transition-state theory on r2SCAN+rVV10 run on a-InGaZnO4 with a surface OH coverage of 6.9 per nm², aniline adsorbed, supercell area of 1.16 nm² (remark: not checked against measurements; one patch of a glass that a learned potential made; the slab has a lower form) finished: Arrhenius activation energy for molecular desorption (250 °C) = 1.15 eV, log10(ν_des / s⁻¹) for desorption of the intact molecule at 250 °C = 18.4, log10[k_des,mol (s⁻¹)] at 150 °C = 4.7, log10[k_des,mol (s⁻¹)] at 250 °C = 7.4, log10[k_des,mol (s⁻¹)] at 350 °C = 9.1, log10[k_des,mol (s⁻¹)] at 450 °C = 10.4
DD-r2SCAN run on alpha-quartz SiO2 in P3221, vacancy of O next to a vacancy of Si, net spin 1 μB at charge +1 and 0 μB at charge 0 (remark: one charge is never the lowest (negative U); such values missed their lab check) finished: classical (Franck-Condon) emission energy for radiative electron capture at charge +1 = 5.46 eV, vertical absorption energy for exciting an electron from the defect at charge 0 to the conduction band = 9.81 eV, vertical emission energy for recombination of a valence band hole with the defect in charge state 0 = 0.77 eV, vertical excitation energy from the VBM to the defect level, initial charge state +1 = 5.12 eV